| formula | symmetry | case | functional | result |
|---|---|---|---|---|
| Pd3In | No. 221 | Sb-for-In substitution (Sb_In), 1 of 8 replaced | DFT (LDA) | mean density of states in a window of roughly ±0.4 eV centred on EF 0.725 states/eV per atom |
| Ba2ZnO3 | No. 15 | Ge-for-O substitution (Ge_O) (site 1 of 4), 1 of 12 replaced | DFT (r2SCAN) | calculated width of the largest electronic gap close to EF 1.317 eV; calculated HOMO-LUMO energy gap ΔEHL 1.317 eV |